{"formula": "Mg2Ga2Te5", "sg": "P-3m1", "case": "start: HSE06", "xc": "G0W0 from HSE06", "minimum direct G0W0 band gap (HSE06 starting point) [eV]": 1.16, "minimum direct gap minus fundamental gap (G0W0 on HSE06) [eV]": 0.00}
{"formula": "orthorhombic palladium disulfide", "case": "start: HSE06", "xc": "G0W0 from HSE06", "minimum direct G0W0 band gap (HSE06 starting point) [eV]": 1.94, "minimum direct gap minus fundamental gap (G0W0 on HSE06) [eV]": 0.81}
{"formula": "RuAs12O20", "sg": "I23", "case": "start: HSE06", "xc": "G0W0 from HSE06", "minimum direct G0W0 band gap (HSE06 starting point) [eV]": 2.74, "minimum direct gap minus fundamental gap (G0W0 on HSE06) [eV]": 0.02}
{"formula": "Sc3MoN4", "sg": "P-1", "case": "start: HSE06", "xc": "G0W0 from HSE06", "minimum direct G0W0 band gap (HSE06 starting point) [eV]": 0.70, "minimum direct gap minus fundamental gap (G0W0 on HSE06) [eV]": 0.20}
{"formula": "RuP3", "sg": "P-1", "case": "start: HSE06", "xc": "G0W0 from HSE06", "minimum direct G0W0 band gap (HSE06 starting point) [eV]": 1.93, "minimum direct gap minus fundamental gap (G0W0 on HSE06) [eV]": 0.18}
{"formula": "Sc2SiI2", "sg": "R-3m", "case": "start: HSE06", "xc": "G0W0 from HSE06", "minimum direct G0W0 band gap (HSE06 starting point) [eV]": 1.19, "minimum direct gap minus fundamental gap (G0W0 on HSE06) [eV]": 0.65}
{"formula": "CaAgAs", "sg": "Pnma", "case": "start: HSE06", "xc": "G0W0 from HSE06", "minimum direct G0W0 band gap (HSE06 starting point) [eV]": 0.36, "minimum direct gap minus fundamental gap (G0W0 on HSE06) [eV]": 0.00}
{"formula": "CuHg2GaS4", "sg": "I-4", "case": "start: HSE06", "xc": "G0W0 from HSE06", "minimum direct G0W0 band gap (HSE06 starting point) [eV]": 0.95, "minimum direct gap minus fundamental gap (G0W0 on HSE06) [eV]": 0.00}
{"formula": "SiTe (silicon monotelluride)", "sg": "R3m", "case": "start: HSE06", "xc": "G0W0 from HSE06", "minimum direct G0W0 band gap (HSE06 starting point) [eV]": 0.42, "minimum direct gap minus fundamental gap (G0W0 on HSE06) [eV]": 0.25}
{"formula": "InTeS", "sg": "P2_1/c", "case": "start: HSE06", "xc": "G0W0 from HSE06", "minimum direct G0W0 band gap (HSE06 starting point) [eV]": 1.31, "minimum direct gap minus fundamental gap (G0W0 on HSE06) [eV]": 0.51}